When the surface reaction CH3CH(O)CH2NCH* → CH3CH(O)CH2NC* + H* on the Ni-terminated δ-Ni2Si(100) surface (axes b < a < c) is calculated with harmonic transition-state theory on r2SCAN+rVV10//rev-vdW-DF2 (remark: the same calculation in rev-vdW-DF2 missed its lab check on barriers), the 200 °C forward rate constant, log10(k/s⁻¹) is 5.5, the 300 °C forward rate constant, log10(k/s⁻¹) is 6.9, the 400 °C forward rate constant, log10(k/s⁻¹) is 8.0 and the log10 of the backward rate constant in site⁻¹ s⁻¹ at 300 °C and unit coverages is 7.1. We ran HSE06+rVV10 on r2SCAN+rVV10 geometries on a single Sb atom adsorbed on a free-standing 1H-MoS2 monolayer containing one substitutional Nb at one Mo site (remark: the same calculation in r2SCAN+rVV10 missed its lab check) and found that its Eb at the lowest-energy site, relative to the free atom (positive = bound) is 1.59 eV, its energy at the penetration transition state, referenced to the free atom is 4.54 eV, its energy of the lowest-energy site referenced to the adatom on the pristine sheet is -1.29 eV and its transition-state energy of through-layer migration, adatom on the pristine layer as reference is 4.84 eV. When a substitutional Hf atom (HfNi) in cubic Ni [Fm-3m] is calculated with GGA-PBEsol (remark: the same calculation in RPBE missed its lab check), the principal value of the isotropic elastic dipole tensor, P (positive = expansive) is 12.4 eV. When Pbcn-phase HfO2 with Ce substituting 6.25% of the cations (epitaxial constraint: polar phase (111), biaxial strain +2%, orientation of lowest energy for this phase, 1 SQS, Hf30Ce2O64) is calculated with DFT-LDA (remark: not checked against measurements), the minimum pseudocubic lattice parameter is 4.998 Å, the intermediate axis length of the pseudocubic unit cell is 5.158 Å and the longest edge of the pseudocubic cell is 5.456 Å. We ran r²SCAN on an O atom (bonded to 4 In; 3.85 Å from the defect) at interstitial H (charge -1; as H on metal; nearest metals In at 1.8 Å, In at 2.0 Å, Ga at 2.8 Å, In at 3.0 Å and Ga at 3.1 Å) in amorphous In-Ga mixed oxide with a molar In-to-Ga ratio of 3:1 (remark: not checked against measurements; a learned potential made the glass; usually not the lowest form at this charge; without the cell's charged background, about 0.2 eV higher per unit of positive charge; with the core hole its sign may differ) and found that its initial-state ΔBE(O 1s) vs. the O mean in the defect-free film is -0.29 eV and its defect-induced initial-state shift in the O 1s binding energy of the same atom is 0.01 eV. When gas-phase negative ion formation via e⁻ + V(O)H2 → VH2 + O⁻ is calculated with r2SCAN-D4//ωB97X-D3(BJ) (remark: not checked against measurements), the thermodynamic energy threshold E_thr at 0 K is 5.15 eV. We ran ωB97M-V//ωB97X-D3(BJ) on the gas-phase ion-pair formation e⁻ + Hf(NMe2)(OH)3 → Hf(OH)3⁺ + NMe2⁻ + e⁻ (remark: not checked against measurements) and found that its thermodynamic energy threshold E_thr at 0 K is 9.88 eV. When the reaction [C4H9O3P]H* + Ru(EtCp)(dmpd) → [C4H9O3P]Ru(EtCp)* + Hdmpd (Ru(EtCp)(dmpd) = (2,4-dimethylpentadienyl)(ethylcyclopentadienyl)ruthenium) at a full inhibitor layer of butylphosphonic acid (bound by BuPO3H2 + OH* → PC4H10O3* + H2O; 0.7 per nm²) on methylated amorphous SiO2 with 2.8 × 10¹⁴ Si-CH3/cm² and 1.4 × 10¹⁴ OH/cm² (SiOCH model) (cell footprint 1.45 nm², gas pressure set to 10 Pa) is calculated with transition-state theory on rev-vdW-DF2//r2SCAN+rVV10 (remark: not checked against measurements; one patch of a glass that a learned potential made; the slab may have a lower form; with estimated vibrations), the Arrhenius activation energy for desorption of the gaseous product at 250 °C is 0.81 eV and the log10 k in s⁻¹ for the product desorption step at 250 °C is 11.9.